am-SiO<sub>2</sub> with a surface OH concentration of 4.1 per nm², surface Si atom (bonded to 3 O, and to C of the adsorbate; 0.9 Å below the adsorbate-free surface's top heavy atom) beside reacted AlMe3 (split into C2H6Al (on O) and CH3 (on Si)), 0.69 nm⁻² coverage / PBEsol ΔSCF on r2SCAN+rVV10 geometries (remark: its lab check passed, but had no case like this; one small patch, and a learned potential made the glass; the surface is metastable, as it has a lower form; other products may be lower) / Si 2p3/2 XPS binding energy referred to the vacuum level of the surface before adsorption and calibrated to a single measured peak 108.67 eV / Si 2p3/2 binding energy shift relative to the substrate peak 0.09 eV
bare Si(100) p(2×2) surface with tilted dimers, surface Si atom (bonded to H and 3 Si, and to Al of the adsorbate; 0.6 Å below the adsorbate-free surface's top heavy atom) beside reacted AlHMe2 (split into CH4Al (on Si) and CH3 (on Si)), 0.85 nm⁻² coverage / r2SCAN ΔSCF on r2SCAN+rVV10 geometries (remark: its lab check passed, but had no case like this; other products may be lower) / Si 2p3/2 XPS binding energy referred to the vacuum level of the surface before adsorption and calibrated to a single measured peak 104.59 eV / Si 2p3/2 binding energy shift relative to the substrate peak 0.34 eV / Si 2p3/2 initial-state shift vs. the substrate line 0.21 eV / final-state relaxation term in BE(Si 2p3/2) − BE(substrate Si 2p3/2) 0.13 eV
clean NiSi(010) surface (indexed in Pnma with b as the shortest axis), surface Si atom (bonded to 4 Ni and Si, and to Si of the adsorbate; 0.1 Å above the adsorbate-free surface's top heavy atom) beside reacted SiHCl3 (split into Cl2HSi (on Ni and Si) and Cl (on Si)), 0.89 nm⁻² coverage / r2SCAN ΔSCF on r2SCAN+rVV10 geometries (remark: its lab check passed, but had no case like this; the thin slab distorts; the surface is metastable, as it has a lower form; other products may be lower) / Si 2p3/2 BE (vs. E<sub>F</sub>, one-point calibration to experiment) 99.18 eV / Si 2p3/2 binding energy shift relative to the substrate peak -0.39 eV / Si 2p3/2 initial-state shift vs. the substrate line -0.43 eV / final-state relaxation term in BE(Si 2p3/2) − BE(substrate Si 2p3/2) 0.04 eV
CoSi<sub>2</sub>(111) (bare, Si-Co-Si termination), Si atom (in C8H21N2Si; bonded to H and 2 N, and to Co of the surface) of reacted SiH2(NEt2)2 (split into C8H21N2Si (on Co and Si) and H (on Co)), 0.91 nm⁻² coverage / r2SCAN ΔSCF on r2SCAN+rVV10 geometries (remark: its lab check passed, but had no case like this; other products may be lower) / Si 2p3/2 BE (vs. E<sub>F</sub>, one-point calibration to experiment) 100.90 eV / Si 2p3/2 binding energy shift relative to the substrate peak 1.51 eV / Si 2p3/2 initial-state shift vs. the substrate line 0.83 eV / final-state relaxation term in BE(Si 2p3/2) − BE(substrate Si 2p3/2) 0.68 eV